r2SCAN predicts that a W contact to SiGe (001) has an areal energy density of the interface of 1.76 J/m^2.

r2SCAN predicts that a VB2 contact to 3C-SiC (110) has an areal energy density of the interface of 2.65 J/m^2.

r2SCAN gives a Ni2Si contact to Si (001), with interfacial Te an areal energy density of the interface of 1.22 J/m^2.

r2SCAN predicts that a V2Ga5 contact to ZnO (0001) has an areal energy density of the interface of 0.47 J/m^2.

r2SCAN gives a Pd2B contact to InAlAs2 (001) an areal energy density of the interface of 0.48 J/m^2.

r2SCAN predicts that a NiBi2 contact to InAlAs2 (001) has an areal energy density of the interface of 0.57 J/m^2.

r2SCAN gives AuCu3 on 3C-SiC(001) an areal energy density of the interface of 1.71 J/m^2.

r2SCAN predicts that a Ta2Si contact to Si (111), with interfacial H has an areal energy density of the interface of 1.42 J/m^2.